When a free-standing (011) film of 16 cation layers cut from monoclinic (P21/c) Hf0.5Zr0.5O2 (Hf and Zr in alternate planes, bare) is calculated with r²SCAN+rVV10 (remark: not checked against measurements), the mean bond length in cation layer 7 (counted from the face with the higher vacuum level) is 2.134 Å, the mean bond length in cation layer 8 (counted from the face with the higher vacuum level) is 2.134 Å, the mean bond length in cation layer 9 (counted from the face with the higher vacuum level) is 2.134 Å, the mean bond length in cation layer 10 (counted from the face with the higher vacuum level) is 2.134 Å, the mean bond length in cation layer 11 (counted from the face with the higher vacuum level) is 2.134 Å and the mean bond length in cation layer 12 (counted from the face with the higher vacuum level) is 2.134 Å.
We ran r²SCAN+rVV10 on an unsupported 8-cation-layer (011) slab cleaved from ferroelectric o-HfO2 (Pca21) (polar axis c, with 4 H2O taken up on each face per 37 Å² cell) (remark: not checked against measurements) and found that its mean bond length in cation layer 7 (counted from the polarization's positive face) is 2.120 Å and its mean bond length in cation layer 8 (counted from the polarization's positive face) is 2.117 Å.